TaMo(010) surface (space group Cmmm, No. 65), film 11.6 angstroms in thickness by EAM (force field) -> surface energy 2.15 J/m^2
Ag2F (disilver monofluoride) (space group P-3m1, No. 164) by LDA -> unit cell dimension a 2.889 Å, cell parameter along the c axis 5.685 Å, theoretical density 9.488 g/cm³, mean nearest-neighbour distance 2.416 Å, shortest nearest-neighbor distance 2.416 Å [measured: a = 2.989 Å (anti-CdI2 type), density 8.75 g/cm³ (293 K)]
SnSiGe2 (space group I-42d), (110) surface, 8.3 Å film, hydrogen-capped by HSE06@PBE -> E_vac − E_CBM 3.31 eV
SnHf2SiO8 (space group Immm), neutral O vacancy (next to 2 Hf and 1 Sn), 36-atom cell, from the pure elements by MACE-MPA-0 (machine-learned potential) -> energy of formation 4.69 eV